crystal & symmetry & theory & volume [Å³ per atom] \\
\hline
rhombohedral NiVCl₆ & R3, #146 & r2SCAN+U & 23.9 \\
tetragonal BaIrGe₃ & I4mm, #107 & PBE & 21.8 \\